Simulation summary

Y2IrGa3 (space group Cm) by r2SCAN → formation enthalpy -0.83 eV/atom
orthorhombic LaPtAg intermetallic (space group Pnma) by r2SCAN → D(EF) 0.44 per eV per atom
tetragonal Ni4Rh5 intermetallic (space group I4/mmm) by r2SCAN → reflectivity at 450 nm 70 %, reflectivity at 550 nm 73 %, reflectivity at 633 nm 73 %, reflectivity at 650 nm 73 %
Ba2BiSb2 (space group P4/mbm) by r2SCAN+rVV10 → PDOS(EF) of barium 5d orbitals per eV per atom of Ba 0.37, PDOS(EF) of bismuth 6s orbitals per eV per atom of Bi 0.038, PDOS(EF) of bismuth 6p orbitals per eV per atom of Bi 0.89, PDOS(EF) of antimony 5s orbitals per eV per atom of Sb 0.072, PDOS(EF) of antimony 5p orbitals per eV per atom of Sb 0.50
tetragonal Sc4MgGa5 intermetallic (space group P4/mmm) by r2SCAN → optical dielectric constant (real part, 633 nm) -3.9, ε″(633 nm) 26
monoclinic Ir2Al9 intermetallic (space group P2_1/c) by r2SCAN → average Bader volume of Ir 41.0 Å^3, average Bader volume of Al 10.6 Å^3
tetragonal manganese tantalum tungsten oxide (MnTaWO6) (space group P4_2nm) by r2SCAN+U → volume per atom 11.7 A^3/atom
monoclinic RbCr(C2O4)2·2H2O (space group C2/m) by r2SCAN+U → magnetic moment per atom 0.15 μ_B/atom
orthorhombic C10H8N2O5 (space group Ima2) by r2SCAN+rVV10 → ΔE(VB1–VB2) 0.04 eV
triclinic potassium indium oxide (K3InO3) (space group P-1) by r2SCAN → effective hole mass 14° away from the [1−11] direction 14 m_0, effective hole mass 14° away from the [111] direction 37 m_0, effective hole mass 19° away from the [11−1] direction 42 m_0
orthorhombic SrRh2Al3 intermetallic (space group Cmcm) by r2SCAN → PDOS(EF) of strontium 4d orbitals per eV per atom of Sr 0.42, PDOS(EF) of rhodium 4d orbitals per eV per atom of Rh 0.31, PDOS(EF) of aluminum 3p orbitals per eV per atom of Al 0.28
triclinic Cu2V3W(PO4)6 (space group P1) by r2SCAN+U → Cu 3d orbital occupancy per atom 9.5, Cu 3d-band center vs. EF (occupied states) -2.27 eV, V 3d orbital occupancy per atom 3.0, V 3d-band center vs. EF (occupied states) -2.99 eV, W 5d orbital occupancy per atom 3.2, W 5d-band center vs. EF (occupied states) -6.13 eV